Simulation summary

hybrid DFT (HSE06) gives AcSI (P21/c) a calculated least direct gap of 3.88 eV.